Computed values

Within r2SCAN meta-GGA, interstitial B paired with Ti substituting for Al in cubic Al (#225) (108-atom host supercell) is found to have a Ti-B distance (in the most stable configuration found) of 2.18 Å.